Calculated properties

formula; system; method; total cobalt spin population [electrons]; total oxygen spin population [electrons]; total zirconium spin population [electrons]
monoclinic O2Zr; Co_Zr, charge -2, spin 3/2, about C1 symmetry; r2SCAN on HSE06 geometries; 2.71; 0.27; 0.02